Calculated properties

## silicon (C2/m, monoclinic), biaxially strained by +0.8% in the (001) plane
r²SCANh results
remark: doubtful: the step to a band edge, which was taken from another method's bands, may not hold here
calculated band-gap energy: 0.77 eV
experiment: unstrained Si (cubic, Fd-3m): band gap 1.11 eV

## Ti$_3$PtS$_8$ (R-3m, rhombohedral), using the Sn$_3$PtS$_8$ cell parameters
HSE06 results
calculated band-gap energy: 1.00 eV